MeSH adsorbed on bare Ru(0001), coverage 0.99 per nm², intact by rev-vdW-DF2 (remark: at best metastable, as a reacted form is lower in r2SCAN+rVV10) -> shortest bond from adsorbate S to surface Ru 2.33 Å